First-principles data

Formula & Case & Functional & Remark & σ$_n$(T = 300 K) for direct multiphonon capture of an electron at a defect of charge +1 [cm²] & σ$_n$(T = 150 K) for direct multiphonon capture of an electron at a defect of charge +1 [cm²] & σ$_n$(T = 450 K) for direct multiphonon capture of an electron at a defect of charge +1 [cm²] & Direct multiphonon rate coefficient for electron capture at T = 300 K into the defect with initial charge q = +1 [cm³/s] & Activation energy of the electron capture cross-section near 300 K, charge state +1 [eV] \\
\hline
wurtzite GaN & Ni interstitial, net spin 1 μB at charge +1 and 0 μB at charge 0 & HSE06 + one-dimensional multiphonon theory & from an extrapolated curve; other routes probably dominate; such values missed their lab check badly, and real capture can be far faster & 8.1e-15 & 1.6e-14 & 5.2e-15 & 2.1e-07 & -0.03 \\